DFT results

IrGa4Al (I4/mcm), -1.2% biaxial strain in the (001) plane
functional: DFT (r2SCAN)
theoretical energy band gap: 0.00 eV

C6H2Cl2N2O (P212121)
functional: HSE06+D3(BJ)
theoretical energy band gap: 2.91 eV